First-principles data

GeMoTe3 (space group R-3) / optB88-vdW / density of electronic states g(E) within roughly 0.2 eV on either side of the Fermi level: 0.426 states/eV per atom / degree of spin polarisation around E_F: 48.58 % / largest atomic spin magnetic moment: 2.202 μ_B
zinc-blende MnTe, lattice parameters set to MgTe values / TPSS / net spin moment: 2.50 μB per atom
ordered Na0.5Li0.5SnBr3 (space group R3) / r2SCAN (remark: without LO-TO splitting) / top zone-centre optical mode: 216 1/cm
Ba4MgSn (space group P4/mmm) / r2SCAN / heat of formation: -0.30 eV/atom
Sc2Pd3Sn2 (space group R3m) / HSE06 / computed electronic band gap: 0.00 eV
ordered In0.75Ga0.25As (space group Amm2) / r2SCAN / lowest zone-center optical phonon frequency (negative if imaginary): 44.56 1/cm / lattice thermal conductivity at 300 K, averaged over x, y and z: 16.86 W/m-K / κ_l,avg (300 K, no isotope scattering): 16.90 W/m-K; vs experiment: In0.75Ga0.25As (alloy, F-43m): thermal conductivity 0.08 W/(cm K) (polycrystal, 300 K)
VPbO2 (space group R-3m) / LDA / density of electronic states g(E) within roughly 0.2 eV on either side of the Fermi level: 1.020 states/eV per atom / mean carrier speed at the Fermi energy: 2.108 10⁵ m/s / degree of spin polarisation around E_F: 90.23 % / largest atomic spin magnetic moment: 1.656 μ_B
TiTa2Ru5Al2 (space group P4/mmm) / MACE-MPA-0 (machine-learned potential) (remark: without LO-TO splitting) / top zone-centre optical mode: 352 1/cm